Computed values

Q: What does r²SCAN give for Au on the Mo site (AuMo) (11-fold site) in Mo3Al8 intermetallic in C2/m (doped with 11.1% gold)?
A: The lattice constant a is 9.096 Å, the lattice constant b is 3.676 Å, the lattice constant c is 10.08 Å, the mean distance from the doped site to its 11 nearest neighbours is 2.796 Å and the change in volume per atom is 0.617 %.

Q: What does PBEsol give for Sr2Ni4GeSi in P-3m1?
A: The bulk modulus is 82 GPa.

Task: estimate the HSE06 result for the (100) surface of ThZn4 intermetallic in I4/mmm (thickness t = 8.4 Å).
Answer: work function 4.0 eV

Q: What does HSE06 give for a neutral Te vacancy (site 2 of 8) in WTiMo2Te8 in P1 (24-atom cell)?
A: The density of states within about 0.4 eV of the Fermi level is 0.117 states/eV per atom.

Task: estimate the PBEsol+DMFT result for the iron palladium telluride FePdTe4 in P2/m.
Answer: largest lasting moment of a d shell in the paramagnet 0.688 μB, largest instantaneous moment of a d shell 1.749 μB and mass enhancement of the quasiparticles 1.498

Q: What does WC give for the (110) surface of NbCr intermetallic in Pm-3m (thickness t = 10.8 Å) (remark: doubtful: it includes the strain energy of another functional's geometry)?
A: The surface energy is 2.8 J/m².

Task: estimate the r²SCAN result for a neutral O vacancy (site 2 of 2) in ScVO3 in Pnma (40-atom cell).
Answer: calculated widest gap near the Fermi level 0.235 eV and calculated gap between filled and empty levels 0.235 eV

Task: estimate the PBEsol result for a neutral Cu interstitial (Cu(i)) in lanthanum tantalum oxide La6TaO12 in R-3 (38-atom host supercell, chemical potentials taken from the elemental phases).
Answer: formation energy -1.1 eV

Task: estimate the r²SCAN result for Au on the Cr site (AuCr) in cubic Laves phase Cr2Ta (1 of 16 replaced).
Answer: density of states within about 0.4 eV of the Fermi level 0.921 states/eV per atom

Task: estimate the HSE06 result for a neutral native Hg interstitial (Hg(i)) in Cu2HgSe4Si in I-42m (32-atom host supercell).
Answer: calculated widest gap near the Fermi level 0.318 eV and calculated gap between filled and empty levels 0.000 eV

Task: estimate the r2SCAN+rVV10 result for a neutral H interstitial (H(i)) in Cl6GeTlV in P312 (27-atom host supercell).
Answer: calculated widest gap near the Fermi level 1.290 eV and calculated gap between filled and empty levels 0.145 eV

Q: What does optB88-vdW give for the (100) surface of La2Rh2In intermetallic in P4/mbm (thickness t = 7.6 Å) (remark: doubtful)?
A: The work function is 2.5 eV.